First-principles data

When ordered Ba0.5Sr0.5Hf0.75Zr0.25O3 (space group #99) is calculated with DFT-PBE, the electron band mass is 0.48 m_0.
When a two-dimensional structure of HfPt3S3Se5 (space group #6) (1-layer-thick film) is calculated with PBE+D3(BJ), the electron band mass is 0.52 m_0.
When In6Al5GaP10As2 (space group #1) is calculated with DFT-PBE, the electron band mass is 0.11 m_0.
When YTaO4 (yttrium orthotantalate) (space group #4) is calculated with DFT (LDA), the electron band mass is 1.35 m_0.
When ordered Al0.625In0.25Ga0.125As (space group #119) is calculated with r²SCAN+D3(BJ)-ATM, the electron band mass is 0.14 m_0.
We ran MS2 on hexagonal germanium(IV) oxide and found that its electron band mass is 0.40 m_0.
We ran DFT-PBE on K3BiS4 (space group #36) and found that its electron band mass is 1.01 m_0.
When ordered Hg0.25Mg0.625Zn0.125S0.5Te0.5 (space group #1) is calculated with DFT-PBEsol, the electron band mass is 0.13 m_0.
When Li6CdCl8 (space group #225) is calculated with DFT-r2SCAN, the electron band mass is 0.50 m_0.
We ran WC on CsTlTiF6 (space group #156) (remark: doubtful) and found that its electron band mass is 7.25 m_0.
When Na5Cl3Br2 (space group C2/m) is calculated with BLYP, the electron band mass is 0.36 m_0.
When ordered Al0.6Ga0.4P0.6As0.4 (space group #8) is calculated with DFT-r2SCAN (remark: doubtful), the electron band mass is 0.36 m_0.
We ran PBE+D3(BJ) on a two-dimensional structure of Sb2Se2Te (space group #160) (2-layer stack) and found that its electron band mass is 0.11 m_0.
We ran DFT-PBE on Cd3ZnTeSe3 (space group R3m) and found that its electron band mass is 0.05 m_0.
We ran DFT (LDA) on NiV2O6 (space group C2/m) (remark: doubtful) and found that its electron band mass is 3.47 m_0.
When ordered Hf0.25Zr0.5Ti0.25O2 (space group #82) is calculated with DFT-r2SCAN, the electron band mass is 2.75 m_0.